1. molybdenum (Mo) (space group Im-3m), Ge impurity on the (110) surface, surface: vicinal (5 4 -1) (no reconstruction), step-edge direction: [1-11], terrace width: 11.5 Å, coverage: 1 Ge per 8.1 Å of step: RPBE on rescaled PBEsol geometries (remark: the same calculation in r2SCAN+rVV10 missed its lab check) step-edge binding energy Eb (most favourable terrace site to most favourable step site, positive for attraction to the step) 0.30 eV, shift in step-edge energy per unit length for terrace-to-step transfer of germanium -36 meV/Å, dilute-limit Boltzmann estimate of log10(best step site occupancy/best terrace site occupancy) at 25 °C 5.1, dilute-limit Boltzmann estimate of log10(best step site occupancy/best terrace site occupancy) at 200 °C 3.2, dilute-limit Boltzmann estimate of log10(best step site occupancy/best terrace site occupancy) at 400 °C 2.2
2. copper (Cu) (space group Fm-3m), Ga impurity on the (111) surface, unreconstructed stepped (557) surface with 12.4 Å wide terraces and close-packed A-type steps ({100}-type microfacets), one Ga every 7.6 Å along the step direction: GGA-PBEsol (remark: the same calculation in r2SCAN+rVV10 missed its lab check; sensitive to the k-mesh; the binding is too near zero to tell its sign) step-edge binding energy Eb (most favourable terrace site to most favourable step site, positive for attraction to the step) 0.04 eV, shift in step-edge energy per unit length for terrace-to-step transfer of gallium -5 meV/Å, dilute-limit Boltzmann estimate of log10(best step site occupancy/best terrace site occupancy) at 25 °C 0.7, dilute-limit Boltzmann estimate of log10(best step site occupancy/best terrace site occupancy) at 200 °C 0.4, dilute-limit Boltzmann estimate of log10(best step site occupancy/best terrace site occupancy) at 400 °C 0.3
3. Ir (space group Fm-3m), solute Ru on the (111) surface, unreconstructed, with the B step (close-packed, with a triangular microfacet), on the vicinal (332) surface with terraces 12.5 Å wide, one Ru per 8.1 Å of step: r2SCAN+rVV10 on rescaled PBEsol geometries (remark: this method missed its lab check; relaxed with another moment than this method's; a lower electronic state may be missing) step-edge binding energy Eb (most favourable terrace site to most favourable step site, positive for attraction to the step) 0.11 eV, shift in step-edge energy per unit length for terrace-to-step transfer of ruthenium -14 meV/Å, dilute-limit Boltzmann estimate of log10(best step site occupancy/best terrace site occupancy) at 25 °C 1.9, dilute-limit Boltzmann estimate of log10(best step site occupancy/best terrace site occupancy) at 200 °C 1.2, dilute-limit Boltzmann estimate of log10(best step site occupancy/best terrace site occupancy) at 400 °C 0.8
4. rhodium (Rh) (space group Fm-3m), W impurity on the (111) surface, (332) vicinal, no reconstruction, step B (close-packed, triangular microfacet), 12.3 Å terraces, 1 W/8.0 Å of step: LDA on rescaled PBEsol geometries (remark: the same calculation in r2SCAN+rVV10 missed its lab check) step-edge binding energy Eb (most favourable terrace site to most favourable step site, positive for attraction to the step) 0.54 eV, shift in step-edge energy per unit length for terrace-to-step transfer of tungsten -67 meV/Å, dilute-limit Boltzmann estimate of log10(best step site occupancy/best terrace site occupancy) at 25 °C 9.1, dilute-limit Boltzmann estimate of log10(best step site occupancy/best terrace site occupancy) at 200 °C 5.7, dilute-limit Boltzmann estimate of log10(best step site occupancy/best terrace site occupancy) at 400 °C 4.0
5. tungsten (W) (space group Im-3m), Sn impurity on the (110) surface, surface: vicinal (5 4 -1) (no reconstruction), step-edge direction: [1-11], terrace width: 11.6 Å, coverage: 1 Sn per 8.2 Å of step: GGA-PBEsol (remark: the same calculation in r2SCAN+rVV10 missed its lab check) step-edge binding energy Eb (most favourable terrace site to most favourable step site, positive for attraction to the step) 0.43 eV, shift in step-edge energy per unit length for terrace-to-step transfer of tin -52 meV/Å, dilute-limit Boltzmann estimate of log10(best step site occupancy/best terrace site occupancy) at 25 °C 7.3, dilute-limit Boltzmann estimate of log10(best step site occupancy/best terrace site occupancy) at 200 °C 4.6, dilute-limit Boltzmann estimate of log10(best step site occupancy/best terrace site occupancy) at 400 °C 3.2